Calculated properties

PBEsol ΔSCF on r2SCAN+rVV10 geometries gives a surface Zn atom (bonded to 3 O, and to Cl of the adsorbate; 1.3 Å below the adsorbate-free surface's top heavy atom) beside reacted SiHCl3 (split into Cl2HSi (on O) and Cl (on Zn)) on hydroxyl-terminated wurtzite ZnO(0001) with bridging OH at a surface density of 5.6 nm⁻² (surface coverage 0.92 nm⁻²) (remark: its lab check passed, but had no case like this; the slab has an unscreened polarization field; the slab's own field lowers the top's lines by roughly 0.2 eV against the substrate's; other products may be lower) a zinc 2p3/2 core-electron binding energy shift (ΔCEBE) from the same level in the substrate of 0.02 eV.

PBEsol + non-self-consistent spin-orbit coupling on rescaled r2SCAN geometries gives a free-standing 1.65 nm thick (101) film of Pt2Si (I4/mmm) (15 atomic layers, both faces Pt-terminated and cut 0.82 Å above the next Si layer, 300 K, current along [1-1-1]) (remark: not checked against measurements) a ballistic electrical conductance per unit transverse length of 11.0 G₀/nm, a ballistic conductance per unit area of 0.518 ×10¹⁵ S/m², a conductance per unit cross section relative to bulk in the ballistic limit of 0.684 and a conductivity relative to bulk at the same constant relaxation time of 0.495.

hybrid DFT (HSE06) gives Y on Al's site in InAl3P4 (P-43m) (an ordered alloy, with the pure elements as reservoirs) (remark: a hybrid suits this metal reservoir poorly; not checked against measurements) an E$_{form}$ (E$_{F}$ at midgap) of -0.31 eV, a q minimizing the formation energy E$_{f}$(q) at E$_{F}$ = E$_{g}$/2 above the VBM of 0.00 e and an energy of formation for net charge 0 with the electron chemical potential at the VBM of -0.31 eV.

HSE06 on r2SCAN geometries predicts that a Zn atom (bonded to 4 O at 1.99 to 2.14 Å) in amorphous InGaZnO_x (In/Ga/Zn molar ratio 1/2/1) (defect-free quenched configuration #5) (remark: such values missed their lab check; a learned potential made the glass) has a ⁶⁷Zn quadrupole coupling C_Q (eQV_zz/h) of -24.6 MHz.

HSE06-D3(BJ)//r2SCAN+rVV10 predicts that the etch step (*Si)2SiF2 + Br2(g) → (*Si)SiBrF2 + *SiBr (Br2 breaking the Si-Si back bond; once the site has reacted with 1 F2) on F-terminated Si(111) (one F per surface Si atom) (simulation box with 1.15 nm² in-plane area) (remark: not checked against measurements; an adsorbed atom starts beneath the surface) has a pre-reaction adsorption energy (negative = favorable) of -0.24 eV.

PBEsol on HSE06 geometries gives a pair made of a Hf-on-Si substitution and a Hf-on-Si substitution in low quartz (SiO$_{2}$) (defect charge -1, electron spin 1/2, point symmetry ~C1) a sum of Hf atomic spin populations of 0.60 electrons, a sum of O atomic spin populations of 0.38 electrons and a sum of Si atomic spin populations of 0.02 electrons.

DFT (r2SCAN) gives an O vacancy near the interfaces of HfO$_{2}$ over SiO$_{2}$ on Si(110) (0.5 Å into the amorphous SiO2 from interface 1, the upper (110) face of Si against SiO2, total charge 0, reaction: Si-Si + HF → Si-F + H-Si) (remark: one path at one site in one model; not checked against measurements) an initial-state energy relative to the isolated neutral site and gas-phase HF of 1.12 eV, a TS energy referenced to the separated reactants, neutral site and gas-phase HF of 1.35 eV and a FS energy referenced to the separated reactants, neutral site and gas-phase HF of -1.21 eV.

BEEF-vdW on rescaled rev-vdW-DF2 geometries gives Nb in place of one Si atom 5.1 Å below the Si-terminated C49-TiSi2(021) surface (axes a < c < b) (remark: the same calculation in rev-vdW-DF2 missed its lab check on pure metals; the real surface would probably be partly covered by its own adatoms) a substitution energy of Nb for Si relative to bulk Nb and bulk Si of 2.11 eV.